We ran r2SCAN+rVV10//PBE0-D3(BJ) on the gas-phase reaction Al(C2H5)Cl2 → AlHCl2 + C2H4 (remark: the same calculation in ωB97M-V missed its lab check on main-group barriers; the saddle lies below the separated products) and found that its Eyring activation enthalpy at 298 K (single step) is 136.3 kJ mol⁻¹.
When the reaction Hf* + 4 F* → Hf vacancy + HfF4(g) at a top Hf atom (originally bonded to 5 F and 1 O) on a-HfO2 with an areal fluorine density of 6.7×10¹⁴ cm⁻² (simulation cell with a 1.19 nm² cross-section parallel to the surface) is calculated with RPBE//r2SCAN+rVV10 (remark: not checked against measurements; one patch of a glass that a learned potential made; the surface is metastable, as it has a lower form), the E_des of the etch product is 1.52 eV.
We ran HSE06-D3//r2SCAN+rVV10 on HfBr4 adsorbate on a hydroxylated monoclinic ZrO2(-111) surface with a bridging OH coverage of 4.5 per nm² (molecularly adsorbed at 0.75 per nm²) (remark: not checked against measurements; a bond of the surface opens) and found that its E_ads (negative for stable adsorption) is -3.98 eV.
We ran r2SCAN+rVV10 on polar Pca2₁ Hf0.5Zr0.5O2 containing Sr on 3.12% of cation sites together with compensating O-site vacancies on 1.56% of O sites ((001) thin film under +2% biaxial strain, one quasirandom Zr16Hf15SrO63 supercell) (remark: not checked against measurements) and found that its cell length a is 5.367 angstrom, its unit-cell parameter b is 5.147 angstrom and its c lattice parameter is 5.029 angstrom.
When one impact of a neutral 50 eV Ar atom on pristine Si(100) in the p(2×2) asymmetric-dimer structure (incident at 75° from the normal, on a line that passes 0.90 Å from Si at the top and 1.96 Å from Si 0.7 Å below the top, slab at 0 K, depths below the host's highest atom, negative above it) is calculated with r2SCAN molecular dynamics (remark: one trajectory, not a mean), the nearest-neighbor distance of the projectile at t = 26 fs is 3.01 angstrom, the nearest-neighbor distance of the projectile at t = 30.2 fs is 3.17 angstrom, the nearest-neighbor distance of the projectile at t = 51.2 fs is 2.51 angstrom, the nearest-neighbor distance of the projectile at t = 61.8 fs is 1.58 angstrom, the nearest-neighbor distance of the projectile at t = 69.6 fs is 2.18 angstrom and the nearest-neighbor distance of the projectile at t = 88.8 fs is 2.60 angstrom.
When an O atom (in a molecule with no bond to the surface; bonded to C and Si; accepting an H bond from O) of intact adsorbed SiMe3(OEt) on amorphous SiO2 surface at a coverage of 4.1 OH per nm² (coverage = 0.69/nm2) is calculated with PBEsol ΔSCF on r2SCAN+rVV10 geometries (remark: not checked against measurements; one small patch, and a learned potential made the glass; the surface is metastable, as it has a lower form), the core-level O 1s binding-energy shift (relative to O bonded to C and Si in gaseous SiMe3(OEt)) is 0.20 eV.
We ran ωB97M-V/SMD//B3LYP-D4 on aqueous-phase Si–O bond scission in the SiO2 model cluster Si(OH)2F-OSi(OH)3 by H2O with the assistance of H2PO4⁻ (3 extra explicit H2O, [etchant] = 1 M, associative pathway) (remark: this method missed its lab check) and found that its ΔG_PC relative to isolated reactants (T = 25 °C) is 0.7 kJ mol⁻¹.
We ran RPBE on the V adatom on (11-20)-oriented C40 VSi2 with a mixed Si/V outermost layer (ideal bulk truncation, energetically most favorable termination) (remark: not checked against measurements; its lowest form is V on Si's site plus Si adatom; uses lower magnetic states in which it wasn't relaxed; this ideal face wouldn't be stable in equilibrium) and found that its 300 °C effective formation energy referred to the bulk crystal at stoichiometry is 1.12 eV.
We ran rev-vdW-DF2 on an ordered monolayer of the amine C4H11N (R-NH2 → RNH2*, R = butyl) on unmodified WO3(001) in the monoclinic phase (coverage 3.69 molecules nm⁻², 2 per surface cell) (remark: this kind of calculation missed its lab check) and found that its monolayer thickness d between the uppermost atoms of the uncoated substrate and of the molecules, neglecting H is 4.1 angstrom.
When gaseous CF3C(O)CCOH is calculated with PBE0-D3(BJ), the shortest C-O bond length is 1.200 angstrom, the r_max(C–O) is 1.28 angstrom, the minimum C-C distance is 1.200 angstrom, the longest C-C bond length is 1.55 angstrom, the O-H bond length is 0.96 angstrom and the shortest C-F bond length is 1.320 angstrom.
We ran r2SCAN with HSE06 band edges + a polaron self-interaction correction on the point defect Zn_In in InAl7N8 (space group Cm, #8) (ordered alloy) (remark: this method missed its lab check on levels) and found that its 0–0 transition energy for electron capture starting from charge state 0 is 3.32 eV, its relaxation energy for electron capture in charge state 0 is 0.53 eV, its avg. phonon energy (e⁻ capture at q = 0) is 76 meV, its lower bound on the HR factor for electron capture at charge 0 is 6.9, its classical electron capture barrier for charge state 0 is 3.71 eV and its photoluminescence linewidth at room temperature for recombination of a conduction-band electron with the defect in charge state 0 is 0.50 eV.
We ran B3LYP-D4/C-PCM with 12 explicit outer waters on the aqueous [Fe(C3H3O4)(H2O)5]²⁺ ion (octahedral, sextet, ligand bound by 1 carboxyl O, protonated at carboxyl O; ligand, in any protonation state: malonate) and found that its average distance from iron to the coordinated carboxyl oxygen is 1.974 angstrom, its average Fe–OH₂ bond length is 2.048 angstrom, its number of hydrogen bonds donated to outer-sphere water molecules is 9 and its number of H-bonds accepted from outer-shell waters is 2.
When gaseous Ir(acac)(C2H4) (name: (acetylacetonato)(ethylene)iridium) is calculated with ωB97M-V without VV10//ωB97X-D3(BJ), the electric dipole moment is 2.63 D.
We ran r2SCAN on Th at the coincidence interface of Ir(111) with N-terminated TiN(111) (one solute atom per 1.02 nm², matched at 16:13 surface cells, rotated by 13.9°, TiN strained by 0.8% and 0.8%) (remark: not checked against measurements; an idealized interface, with no sites tried inside the TiN) and found that its solute free-surface segregation energy, TiN fracture surface vs bulk Ir substitutional site (negative if favourable) is -5.56 eV.
When the model's 26 Al atoms bonded to five O in the amorphous Al2O3 in a stack of Al2O3/GaAs(001) stack (Ga-terminated substrate) is calculated with PBEsol on HSE06 geometries (remark: atoms' shifts narrowly missed their lab check; one small model of the interface; the frozen core made Al's shifts 12% off in test molecules), the average Al 2p binding-energy shift in the initial-state approximation, referenced to the mean of the aluminum atoms inside the amorphous Al2O3 is 0.07 eV, the minimum initial-state Al 2p core-level shift relative to the mean line inside the amorphous Al2O3 is -0.87 eV and the highest initial-state Al 2p CLS from the average line in the interior of the amorphous Al2O3 is 0.94 eV.
We ran PBEsol on a rutile cell of 8 TiO2 formula units with 2 Ti replaced with Y and 2 Li inserted interstitially (lowest arrangement found, stress-free, space group Ima2, the ideal rutile cell's axes a ≤ b) (remark: the same calculation in r2SCAN+rVV10 missed its lab check; functionals disagree on how polar it is; the cell is polar, so this may be a frozen ferroelectric's response; undoped rutile TiO2 comes out much too soft) and found that its soft-mode frequency along the a axis is 95 cm-1, its ω_soft (E ∥ b) is 95 cm-1, its ω_soft (E ∥ c) is 102 cm-1, its fractional soft-mode contribution to ε_ion along a is 0.12, its fraction of the b-axis ionic permittivity due to the soft mode is 0.12 and its c-axis soft-mode contribution normalized to the c-axis ionic dielectric constant is 0.48.